Calculations on CaCd2 intermetallic [Imma] (with the lattice vectors of CaZn2) with WC yield a density of states within about 0.2 eV of the Fermi level of 0.446 states/eV per atom. Calculations on iron nickel boride (Fe3NiB2) [Fmm2] (-3% uniaxial strain parallel to [001]) with revTPSS yield a density of states within about 0.2 eV of the Fermi level of 0.583 states/eV per atom, a spin polarisation near the Fermi level of -13.87 % and a largest spin moment on one atom of 2.153 μB. In experiments on unstrained MnS (α, Fm-3m), the ordered moment is 5 μB (for Mn, 4.2 K). Calculations on α-MnS [Fm-3m] (biaxially strained by +2.4% in the (001) plane) with PBE (remark: not the ground state) yield a density of states within about 0.2 eV of the Fermi level of 0.465 states/eV per atom, a mean Fermi velocity of 5.076 10⁵ m/s, a spin polarisation near the Fermi level of 7.43 %, a largest spin moment on one atom of 4.106 μB, an energy relative to the unstrained cell of 5.808 meV/atom and a mean in-plane stress, positive in tension of 2.214 GPa. Calculations on Si2CGe [Pmm2] (+6.75% shear deformation between [100] and [001]) with PBE yield a density of states within about 0.2 eV of the Fermi level of 0.153 states/eV per atom, a mean Fermi velocity of 4.852 10⁵ m/s, an energy relative to the unstrained cell of 21.45 meV/atom and a shear stress of 6.284 GPa. With PBE, we obtain for ZrNbN2 [P-6m2] a density of states within about 0.2 eV of the Fermi level of 0.394 states/eV per atom and a mean Fermi velocity of 4.170 10⁵ m/s. With PBE, we obtain for copper indium oxide (CuInO2) [P4mm] (at 8 gigapascals) a density of states within about 0.2 eV of the Fermi level of 0.268 states/eV per atom and a mean Fermi velocity of 6.025 10⁵ m/s. Calculations on Ge3SSe5 [P3m1] (on the lattice of Sn3SSe5) with PBE yield a density of states within about 0.2 eV of the Fermi level of 0.436 states/eV per atom. With PBE, we obtain for Pt3PdGe2Si2 [Pm] (biaxially strained by +0.75% in the (010) plane) a density of states within about 0.2 eV of the Fermi level of 0.271 states/eV per atom. Calculations on AsTe [Fm-3m] (+1.6% uniaxial strain parallel to [111]) with PBEsol (remark: doubtful) yield a density of states within about 0.2 eV of the Fermi level of 0.539 states/eV per atom and a mean Fermi velocity of 14.75 10⁵ m/s. Calculations on LaVO2S [P4/mmm] (at 4 gigapascals) with r2SCAN yield a density of states within about 0.2 eV of the Fermi level of 0.406 states/eV per atom and a spin polarisation near the Fermi level of 79.95 %. Calculations on titanium tantalum palladium germanide (Ti2TaPd3Ge3) [Amm2] with r2SCAN yield a density of states within about 0.2 eV of the Fermi level of 0.461 states/eV per atom. With PW91, we obtain for Cu [Fm-3m] a density of states within about 0.2 eV of the Fermi level of 0.305 states/eV per atom and a mean Fermi velocity of 10.86 10⁵ m/s. Calculations on a 2D slab of LiGaSSe with PBE+D4 (remark: doubtful: the cell's symmetry or starting geometry may have kept it from a lower structure) yield a density of states within about 0.2 eV of the Fermi level of 1.251 states/eV per atom. Calculations on Ta3Nb3C4 [P3m1] with LDA yield a density of states within about 0.2 eV of the Fermi level of 0.585 states/eV per atom. Calculations on PtNiAl2 intermetallic [P4/mmm] with LDA yield a density of states within about 0.2 eV of the Fermi level of 0.378 states/eV per atom and a mean Fermi velocity of 7.646 10⁵ m/s. With PBEsol, we obtain for hafnium zirconium nitride (Hf4ZrN5) [R-3m] (biaxially strained by -1% in the (0001) plane) a density of states within about 0.2 eV of the Fermi level of 0.312 states/eV per atom, an energy relative to the unstrained cell of 3.551 meV/atom and a mean in-plane stress, positive in tension of -4.942 GPa.